First-principles data

Calculations on I-Cu2WS4 [I-42m] with r2SCAN+D4 yield a shear modulus μ of 20 GPa and a Young's modulus of 50 GPa.
With r2SCAN+U, we obtain for AgMoO(PO4) [C2/c] a shear modulus μ of 45 GPa and a Young's modulus of 120 GPa.
With r2SCAN, we obtain for CaSmCoRuSi₂ [P4/nmm] a shear modulus μ of 51 GPa and a Young's modulus of 126 GPa.
With PBEsol, we obtain for Fe₄CoBe₂₀Al₅ [I4̄] a shear modulus μ of 142.1 GPa and a Young's modulus of 328 GPa.
With r2SCAN, we obtain for Ti₂W₃B₆ [I4₁md] a shear modulus μ of 234 GPa and a Young's modulus of 562 GPa.
Calculations on RuTcO₄ [P2₁] with r2SCAN yield a shear modulus μ of 113 GPa and a Young's modulus of 288 GPa.
With r2SCAN, we obtain for TiFe2 [I4/mmm] a shear modulus μ of 42 GPa and a Young's modulus of 114 GPa.
With r2SCAN, we obtain for Ti2NiBe [Pmmn] a shear modulus μ of 35.5 GPa and a Young's modulus of 98 GPa.